First-principles data

GeSi7C2 [Imm2] by r²SCAN → longest Ge bond length in the first coordination shell 2.322 Å
Sn2Ge5Se3Te4 [Cm, No. 8], (100) biaxial strain, ε = +2% by r²SCAN → longest Ge bond length in the first coordination shell 3.684 Å, strain perpendicular to the (100) plane -0.131 %
ordered Sn0.1Ge0.1Si0.8 [Imm2, No. 44], ε_[001] = -1%, uniaxial by HSE06 → longest Ge bond length in the first coordination shell 2.404 Å, average lateral strain 0.277 %
InGe2Te3 [Immm, No. 71], (001) biaxial strain, ε = +1.5% by r²SCAN → longest Ge bond length in the first coordination shell 3.050 Å, strain perpendicular to the (001) plane -1.299 %
Pb2SiGe2 [Cm, No. 8], ε_[100] = -2%, uniaxial by r²SCAN → longest Ge bond length in the first coordination shell 2.755 Å, average lateral strain 0.509 %
SnGe2SeTe2 [Cm, No. 8], ε_[010] = +1.5%, uniaxial by r²SCAN (remark: doubtful) → longest Ge bond length in the first coordination shell 3.560 Å
IrPd2Ge4 [P-1], +1% uniaxial strain along [001] by r²SCAN → longest Ge bond length in the first coordination shell 2.654 Å, average lateral strain -0.513 %
C54 TiGe2 [Fddd], +1% biaxial strain in the (010) plane by r²SCAN → longest Ge bond length in the first coordination shell 2.933 Å, strain perpendicular to the (010) plane -0.270 %